Computed values

When a configurationally random alloy of Zn0.9Mg0.1SiAs2 (I-42d, tetragonal) is calculated with HSE06 hybrid DFT, the gaps to the conduction edge at other points (near k = (0.07, 0, 1)) is 1.90 eV and the gaps to the conduction edge at other points (zone-boundary point k = (0.5, 0.5, 0)) is 2.04 eV.

When the Be vacancy in cadmium beryllium sulfide CdBeS2 (Pna21, orthorhombic) is calculated with r2SCAN with HSE06 band edges (remark: further charges may be stable), the transition level above valence band (+2/0) is 0.71 eV, the transition level below conduction band (+2/0) is 2.89 eV, the transition level above valence band (-1/-2) is 1.52 eV and the transition level below conduction band (-1/-2) is 2.07 eV.

When the Cd vacancy in Cd3O2S (Cc, monoclinic) (site 4a at 0.06 0.23 0.51, in the growth that favours it most) is calculated with r2SCAN with HSE06 band edges (remark: further charges may be stable), the formation energy with Fermi level in mid gap is 0.51 eV.

We ran HSE06 hybrid DFT on an interstitial F atom adjacent to Al at the Zn position in indium gallium zinc oxide InGaZnO4 (P2/m, monoclinic) (an ordered alloy) (remark: the host may rearrange around Al_Zn–F_i(+1)) and found that its transition level above valence band (+1/0) is 0.48 eV and its transition level below conduction band (+1/0) is 2.50 eV.

When the (100) face of copper nickel vanadium oxide CuNiV4O12 (C2, monoclinic) (top layer 4 O, then 2 V and O) is calculated with r2SCAN+U, the moment within spheres of topmost atoms (Cu) is 0.67 μB and the moment within spheres of topmost atoms (Ni) is 1.69 μB.

We ran r2SCAN+rVV10 on Sb2Po2S (R-3m, rhombohedral) and found that its calculated band gap is 0.00 eV.

We ran HSE06 hybrid DFT on a configurationally random alloy of Sr0.75Ca0.25MoO4 (I41/a, tetragonal) and found that its calculated band gap with spin-orbit coupling is 5.15 eV and its calculated gap bowing is 0.03 eV.

We ran r2SCAN meta-GGA on the (010) face of YAsP4 (P21/m, monoclinic) (top layer half a plane of YAs, then P) and found that its surface energy is 0.92 J/m².

When Ta at the Hf position adjacent to La at the Hf position in hafnium zirconium oxide HfZrO4 (Pc, monoclinic) (an ordered alloy) is calculated with r2SCAN meta-GGA (remark: some electrons of La_Hf–Ta_Hf(-5) may be the host's own; La_Hf–Ta_Hf(-5) may not be converged; some electrons of Ta_Hf(-4) may be the host's own), the binding energy (positive if they attract) (La_Hf(-1) + Ta_Hf(-4) → La_Hf–Ta_Hf(-5)) is 0.02 eV.

When Br on Se's site in ScSiSe3 (R-3) (in the growth that favours it most) is calculated with r2SCAN+rVV10 with HSE06 band edges, the formation energy with Fermi level in mid gap is 0.58 eV.

When C on Al's site next to Y on Al's site in α-Al2O3 (R-3c) is calculated with r2SCAN meta-GGA, the transition level above valence band (+2/+1) is 0.22 eV, the transition level above valence band (+1/0) is 3.77 eV and the transition level above valence band (0/-1) is 4.12 eV.

We ran r2SCAN with HSE06 band edges on Nb on W's site in Sr3WO6 (R-3) (site 3b at 0 0 0.5) and found that its unpaired electrons (charge +1) is 0.00, its unpaired electrons (charge 0) is 1 and its unpaired electrons (charge -1) is 0.00.

When Pd migration by the interstitial mechanism in Y2O3 (Ia-3) (bixbyite, charge +2, unpaired electrons: 2) is calculated with r2SCAN meta-GGA (remark: If the spin changes on the way, to 0 unpaired electrons, the barrier in r2SCAN could be as low as 1.27 eV; If the spin changes on the way, to 0 unpaired electrons, the barrier in HSE06 could be as low as 1.28 eV), the migration barrier (in all three dimensions) is 1.82 eV.

When O on S's site in MgS (F-43m) is calculated with r2SCAN with HSE06 band edges, the zero phonon line (electron capture at charge +1) is 4.11 eV, the relaxation energy (electron capture at charge +1) is 0.68 eV, the mean phonon energy (electron capture at charge +1) is 36 meV, the lower bound on the Huang Rhys factor (electron capture at charge +1) is 18.9, the classical barrier to nonradiative capture (electron capture at charge +1) is 4.37 eV and the emission peak if radiative (electron capture at charge +1) is 3.44 eV.

We ran HSE06 hybrid DFT on the (11-20) surface of w-BN (P63mc) (ending in BN over BN, from the bulk band edges) and found that its electron affinity is 0.75 eV. Measurements on BN (cubic, F-43m) find an electron affinity of -0.3 eV.

We ran PBE0 on interstitial O adjacent to Zr at the Hf position in polar orthorhombic HfO2 (Pca21, orthorhombic) (remark: the host may rearrange around Zr_Hf–O_i(+2); the host may rearrange around O_i(+2)) and found that its binding energy (positive if they attract) (Zr_Hf(0) + O_i(+2) → Zr_Hf–O_i(+2)) is -0.06 eV.